SnGeSiN<sub>4</sub> (P2<sub>1</sub>/m), (001) in-plane biaxial strain of -3%, no out-of-plane cell relaxation
functional: LDA
energy relative to the unstrained cell: 32.02 meV/atom
mean in-plane stress, positive in tension: -13.85 GPa